DFT results

BEEF-vdW on rev-vdW-DF2 geometries run on bare Co(0001) substrate, ordered monolayer of the amine C12H27N (R-NH2 → RNH2*, R = dodecyl), coverage 3.81 molecules nm⁻², 1 per surface cell (remark: this kind of calculation missed its lab check; such changes were mostly too negative) finished: coating-induced work function change = -2.52 eV
HSE06 run on threefold-coordinated C atom with one dangling bond and three Si neighbours, near the interface between SiO2 and 4H-SiC(11-20), 0.9 Å into the 4H-SiC from interface 2 (remark: one site in one model; one charge is only metastable; this method failed its lab check) finished: +1/0 trap level above the valence band edge of 4H-SiC = -0.11 eV, +1/0 transition level below the CBM of 4H-SiC = 3.24 eV, ε(+1/0) − E_VBM, a-SiO2 = 2.00 eV, (+1/0) charge transition level below the CBM of amorphous SiO2 = 5.47 eV
r²SCAN+rVV10 run on AcOH adsorbed on the bare GaAs(110) surface, coverage 0.74 × 10¹⁴ cm⁻², molecular state finished: closest bonding distance of adsorbate O to surface Ga = 2.04 Å, largest Δr(C–O) upon adsorption = -0.046 Å, largest Δr(O–H) upon adsorption = 0.026 Å, largest C-C bond length change upon adsorption = -0.013 Å
one-shot HSE06 on r²SCAN+rVV10 orbitals and geometries run on freestanding (100)-oriented brookite (Pbca) TiO2 film 5 cation layers thick, 9.2 x 5.4 x 5.1 Å reference cell for hkl, uncovered surfaces (remark: not checked against measurements; the k-mesh can miss a band edge) finished: ionization energy of the surface with the higher vacuum level = 8.91 eV, lower of the two faces' vacuum levels minus the valence band edge energy = 8.75 eV
B2GP-PLYP-D3(BJ)//ωB97X-D3(BJ) run on gas-phase dissociative electron attachment e⁻ + Ti(NCO)(OMe)3 → Ti(OMe)3 + NCO⁻ (remark: not checked against measurements) finished: thermochemical threshold at 0 K = 1.03 eV
a collision-limit estimate on ωB97M-V//PBE0-D3(BJ) run on gas-phase reaction Ru(C6H6)(chd) → Ru(chd) + C6H6, chd: 1,3-cyclohexadiene (remark: not checked against measurements; unsure, as CCSD(T) disagrees) finished: log10 of the upper-bound first-order rate constant (s⁻¹) in the high-pressure limit at 200 °C = -14.0, log10 of the upper-bound first-order rate constant (s⁻¹) in the high-pressure limit at 300 °C = -8.3, log10 of the upper-bound first-order rate constant (s⁻¹) in the high-pressure limit at 400 °C = -4.3
ωB97X-D3(BJ) run on gaseous SbOBr3, name: tribromooxoantimony finished: net Hirshfeld charge on the Sb atom = 0.57 e, net Hirshfeld charge on the O atom = -0.42 e, Hirshfeld atomic charge of each Br = -0.05 e
PBEsol on HSE06 geometries run on alpha-Al2O3 in R-3c, Ge on Al's site next to interstitial H, charge -1, spin 1/2, about C3 symmetry, nucleus: Al with 6 O at 1.90 to 1.93 Å, 2.99 Å from the atom with the most spin (remark: the isotropic part lacks core polarization) finished: isotropic ²⁷Al HFCC = -3.99 MHz, ²⁷Al anisotropic hyperfine constant b (A∥ = a + 2b) = 0.73 MHz
PBEsol + dilute-defect thermodynamics run on NiSi in Pnma, orthorhombic, silicon vacancy (V_{Si}) (remark: the same calculation in r2SCAN missed its lab check on diffusion in compounds) finished: apparent activation energy of defect formation at 300 °C in the perfectly stoichiometric compound = 1.57 eV, apparent activation energy of defect formation at 300 °C for a 0.2 at.% Ni excess = 0.71 eV, apparent activation energy of defect formation at 300 °C for a 0.2 at.% Si excess = 2.79 eV
rev-vdW-DF2//r²SCAN+rVV10 run on freestanding MoS2 monolayer with adsorbed HCl, coverage 0.72 × 10¹⁴ cm⁻², molecular state (remark: not checked against measurements) finished: energy of adsorption, negative when adsorption is favorable = -0.16 eV
DD-r²SCAN run on monoclinic ZrO2, fluorine at an interstitial site adjacent to a fluorine substitutional on oxygen (F_{i}–F_{O}), global-minimum configuration found for each charge state (remark: the supercell may bias an open shell's anisotropy; not checked against measurements) finished: biaxial strain coefficient of the formation energy ((001) plane, tensile strain positive) in charge state +1, Fermi energy at the valence-band maximum = 52 meV/%, first derivative of the defect formation energy with respect to tensile strain, [100] uniaxial stress, q = +1, Fermi level pinned at the top of the valence band = 28 meV/%
HSE06 run on diamond-cubic Ge, divacancy (V2) (V_{Ge}–V_{Ge}), at the measured lattice, charge -3, spin 1/2, about C1 symmetry, nucleus: Ge with 3 Ge at 2.48 to 2.50 Å, 3.34 Å from the atom with the most spin (remark: probably depends on the cell's size; sensitive to the k-mesh; rough, as it's sensitive to the k-mesh; the isotropic part lacks core polarization) finished: ⁷³Ge hyperfine principal value A1 (ordered by increasing magnitude) = -82.0 MHz, intermediate-magnitude principal value of the ⁷³Ge hyperfine tensor = -82.7 MHz, principal component of A(⁷³Ge) with the largest absolute value = -95.0 MHz
RPBE//rev-vdW-DF2 run on SiClI2* → SiClI* + I* on Co/Si-terminated CoSi(100) finished: Ea from the adsorbed reactant = 0.20 eV
harmonic transition-state theory on RPBE//rev-vdW-DF2 run on fragmentation of adsorbed SiCl2N(CH3)2 into N(CH3)2 and SiCl2 adspecies on Si-terminated t-WSi2(112) finished: base-10 logarithm of the forward reaction rate constant in s⁻¹ at 200 °C = 11.7, base-10 logarithm of the forward reaction rate constant in s⁻¹ at 300 °C = 12.0, base-10 logarithm of the forward reaction rate constant in s⁻¹ at 400 °C = 12.1, log10 kb (s⁻¹ per site, unit coverages) at 300 °C = 7.8
ωB97M-V/SMD//B3LYP-D4 run on the first transition state in the aqueous cleavage of the Si-O bond of Si(OSiH3)2(OH)-OSiH3 (a cluster model of SiO2) by water (helped by H3PO4), 3 further explicit waters, etchant at 1 mol/L, associative path; at this point: Si-O forms finished: Wiberg bond index of the Si–O bond to the leaving group = 0.72, intrinsic atomic orbital (IAO) charge on the Si center = 1.89 e, IAO-derived partial atomic charge on the O being displaced = -1.01 e, WBI of the forming Si–O bond = 0.23
r²SCAN+rVV10 run on amorphous SiO2 surface model (OH coverage = 4.1 nm⁻²), band of the antisymmetric C-H stretch of CH3 bonded to N (the higher in wavenumber of 2 such; 3 modes per cell) at the reacting site before the step O-H* + O-Hf(NEtMe)3* → (O)2Hf(NEtMe)2* + HNEtMe (earlier: Hf(NEtMe)4 binds at O-H and loses NEtMe as HNEtMe), slab model with a cell area of 1.5 nm² (remark: not checked against measurements; one small patch, and a learned potential made the glass) finished: infrared band strength per cell for out-of-plane polarisation = 5.1 km/mol
HISS run on vacant O site near the boundary between non-crystalline Al2O3 and non-crystalline In3GaZn2O8, at a depth of 1.4 Å in amorphous In3GaZn2O8 from interface 2, with 1 Ga, 2 In and 1 Zn nearest neighbors (remark: one site in one model; shallow levels aren't counted; a lower structure may be missing) finished: stable charge state at the VBM of amorphous In3GaZn2O8 = 2 e, thermodynamically stable charge state for EF at the a-In3GaZn2O8 CBM = 0.00 e
r²SCAN on HSE06 geometries run on h-BN in P63/mmc, vacancy of B next to interstitial H, at the measured lattice, charge -1, spin 1/2, about C2v symmetry, nucleus: B with 3 N at 1.44 to 1.45 Å, 3.78 Å from the atom with the most spin, mean of 2 alike (remark: in a test radical the isotropic part was over 25% off the all-electron value) finished: isotropic ¹¹B hyperfine coupling constant = 5.75 MHz, dipolar hyperfine coupling T of ¹¹B (A∥ = a_iso + 2T) = 0.85 MHz
r²SCAN-D4//ωB97X-D3(BJ) run on reaction BCl2(O2CH)(g) + e⁻ → BCl(O2CH)(g) + Cl⁻(g) (remark: not checked against measurements) finished: thermochemical threshold at 0 K = 0.71 eV
PBEsol + Kubo-Greenwood run on Al3Sc in Pm-3m, cubic, O atoms randomly occupying interstitial sites, concentration of 2.9 per 100 host sites, no thermal vibrations, isotropic average (remark: not checked against measurements) finished: residual resistivity ρ0 = 43.2 μΩ cm, residual resistivity per unit defect concentration = 15 μΩ cm per % of sites
CCSD(T)//ωB97X-D3(BJ) run on the gas-phase dissociation OsOF2 → OsF2 + O (remark: not checked against measurements; some of this molecule's thresholds have a large triples correction) finished: D_0 = 5.63 eV
r²SCAN run on In-Ga-Zn oxide (amorphous, 2:3:1 metal atomic ratio), O vacancy (charge +1; the missing O was bonded to 2 In and 2 Ga; nearest metals Ga at 1.9 Å, In at 2.3 Å, Ga at 2.5 Å, In at 2.8 Å and In at 3.6 Å) (remark: not checked against measurements; a learned potential made the glass; it may ionize in a larger cell; this form is never the stable one in HSE06) finished: RMS field spread σB of the whole In, Ga and H EPR hyperfine pattern about its center of gravity = 79.8 mT, second-moment width √M2 of the full In, Ga and H ESR hyperfine envelope omitting the nucleus with the largest share of M2 = 38.1 mT, unpaired-spin participation ratio relative to the cell size (about 170 atoms) = 0.041
rev-vdW-DF2//r²SCAN+rVV10 run on β-ZrF4(-111), reaction Zr* + TMEDA(g) → Zr(TMEDA)* (TMEDA = tetramethylethylenediamine) at a top Zr atom (originally bonded to 6 F), 1.80 nm² cell (remark: not checked against measurements) finished: ligand-uptake reaction energy = -1.45 eV
rev-vdW-DF2//r²SCAN+rVV10 run on otherwise clean GaN(11-20), reaction H* + H* → H2(g) (recombinative desorption) at two bonded surface atoms (Ga-H and N-H), 1.14 nm² cell (remark: not checked against measurements) finished: reaction energy including product desorption = 1.07 eV, pre-desorption reaction energy (to adsorbed products) = 0.99 eV, ΔE_des of the gaseous product = 0.09 eV